Simulation summary

formula, symmetry, method, E_AFM − EFM (RPA) [meV per magnetic atom]
Fe₂O₂(OH)₂·H₂O, P2₁, the RPA on the spins' coupling (on r2SCAN+U's orbitals), -155